First-principles data

1. amorphous In-Ga mixed oxide with a molar In-to-Ga ratio of 1:2, O atom (bonded to 2 In and 1 Ga; 3.96 Å from the defect) at an O vacancy (charge +2; the missing O was bonded to 2 In and 1 Ga; nearest metals Ga at 2.1 Å, In at 2.4 Å, In at 2.7 Å, Ga at 3.0 Å and Ga at 3.4 Å): HSE06 on r2SCAN geometries (remark: such values missed their lab check; a learned potential made the glass) oxygen-17 quadrupolar coupling C_Q 3.88 MHz
2. beta-silicon nitride, Al atom occupying a Si lattice site next to an O interstitial defect (Al_Si–O_i), charge +1, spin 1, about C1 symmetry, nucleus: N with 2 Si at 1.77 to 1.78 Å and 1 Al at 1.88 Å, with the most spin: PBEsol on HSE06 geometries isotropic part of the nitrogen-14 hyperfine tensor 5.47 MHz, dipolar hyperfine coupling T of ¹⁴N (A∥ = A_iso + 2T) 10.0 MHz, CQ(¹⁴N) 1.47 MHz, integrated spin magnetization in the atom's Voronoi volume 0.411 electrons